Within HSE06 on r2SCAN geometries, an O atom (bonded to 2 In and 1 Ga at 1.81 to 2.16 Å) in low-density a-InGaZnO₄ (ρ = 5.24 g/cm³) (quenched, defect-free, sample ID 2) (remark: such values missed their lab check; a learned potential made the glass) is found to have an oxygen-17 quadrupolar coupling C_Q of 5.11 MHz.